Calculated properties

Crystal, Space group, Case, Theory, Remark, Result
cleavage of the Si-N bond in Si(NH2)3-NH2 (a Si3N4 model cluster) by aqueous F⁻, -, "3 extra explicit H2O, [etchant] = 1 M, associative pathway", r²SCAN-D4/SMD//B3LYP-D4, this method missed its lab check, "relative Gibbs energy of the pre-reactive complex (25 °C, separated reactants as zero) 18.8 kJ/mol; G(TS1) − G(separated reactants) for Si–F formation at 25 °C 67.3 kJ/mol; Gibbs energy change from the separated reactants to the first intermediate (adduct) at 25 °C 44.4 kJ/mol; free energy of the hydrogen-transfer transition state TS2 with respect to the isolated reactants at 25 °C 39.4 kJ/mol; Gibbs free energy of the second intermediate (adduct) relative to the separated reactants at 25 °C 28.1 kJ/mol; G(TS3, Si-N breaking) − ΣG(isolated reactants) at 25 °C 54.1 kJ/mol"
hexagonal BN, -, "point defect O_N, expt. lattice, Q = 0, spin state S = 1/2, point symmetry ≈ Cs", PBEsol on HSE06 geometries, -, sum of B atomic spin populations 0.81 electrons; sum of N atomic spin populations 0.14 electrons; sum of O atomic spin populations 0.05 electrons
Al7BN8, Cm, "vanadium (V, which isn't a vacancy) on Al's site, an ordered alloy, on the 4b site with 4 N neighbours at a mean 1.90 Å, in the growth that favours it most, with chemical potentials relative to the elements of -1.68 eV for V and -2.23 eV for Al", r²SCAN with HSE06 band edges, the host itself is unstable; the chemical potentials are unsure; not checked against measurements, "formation energy (charge +2, Fermi level at VBM) -3.56 eV; formation energy (charge +1, Fermi level at VBM) -1.28 eV; formation energy (charge 0, Fermi level at VBM) 1.31 eV; formation energy (charge -1, Fermi level at VBM) 5.52 eV; formation energy (charge -2, Fermi level at VBM) 10.34 eV; formation energy with the Fermi level at midgap 1.26 eV"
Hf(NH2)2⁺ + Cl + 2e⁻ channel in electron ionization of gaseous HfCl(NH2)2, -, -, PBE0-D3(BJ)//ωB97X-D3(BJ), not checked against measurements, 0 K thermochemical threshold energy 11.43 eV
"(Lu, Ta)-codoped t-ZrO2 (P42/nmc) with dopants on 12.5% and 12.5% of cation sites, respectively", -, "fully relaxed, single Zr24Lu4Ta4O64 SQS", r²SCAN+rVV10, -, effective coordination number of oxygen 3.2; mean bond distance of O to its bonded neighbours 2.135 Å
gas-phase abstraction Co(tmeda)Cl2 + H → Co(CH3N(CH2)CH2CH2N(CH3)CH3)Cl2 + H2, -, tmeda: tetramethylethylenediamine, r²SCAN-D4//ωB97X-D3(BJ), the same calculation in ωB97M-V missed its lab check on transition metals' reaction enthalpies; spin-contaminated, ΔH of reaction at 298 K -117.0 kJ/mol
alpha-quartz SiO2, P3221, "B on Si's site, charge +1, spin 1, about C2 symmetry, nucleus: Si with 4 O at 1.60 to 1.66 Å, 3.55 Å from the atom with the most spin, mean of 2 alike", PBEsol on HSE06 geometries, "a lower, rearranged state exists; HSE06, which gave the structure, may spread the hole too far", net unpaired spin inside the atomic Voronoi polyhedron 0.000 electrons
subsurface interstitial C under the Pd(111) surface, -, "1.7 C atoms/nm², most stable site 2.15 to 4.3 Å deep", rev-vdW-DF2, -, vertical offset of C above the highest atoms of the clean substrate -3.32 Å; closest carbon–palladium contact distance 2.01 Å; C Bader charge -0.28 e